amorphous SiO2 with 4.1 OH/nm², reaction O-H* + HfCp(NMe2)3 → O-Hf(C5H5)(NMe2)2* + HNMe2 (HfCp(NMe2)3 = (cyclopentadienyl)tris(dimethylamido)hafnium) at a full inhibitor layer of 1,3-dimethylimidazol-2-ylidene (bound by IMe + H* → C5H9N2*; 0.7 per nm²), slab cell with a surface area of 1.45 nm²
functional: rev-vdW-DF2//r2SCAN+rVV10
remark: not checked against measurements; an unconfirmed saddle; one patch of a glass that a learned potential made; the slab has a lower form
ΔE‡ relative to the separated reactants: -0.94 eV
ΔE‡ shift of the TS level by the inhibitor (inhibited − uninhibited, best site on each): 0.52 eV